| Formula | Case | Method | Remark | O 1s binding energy (referenced to the vacuum level of the adsorbate-free surface, calibrated to one measured line) [eV] |
|---|---|---|---|---|
| OH/Si(111) (1 ML, atop) | surface O atom (bonded to H and Si, and to Hf of the adsorbate; level with the adsorbate-free surface's top heavy atom; one of 2 alike) beside intact adsorbed HfCl4, surface concentration Γ = 0.87 nm⁻² | HSE06 ΔSCF on r2SCAN+rVV10 geometries | its lab check passed, but had no case like this; an idealized termination | 537.16 |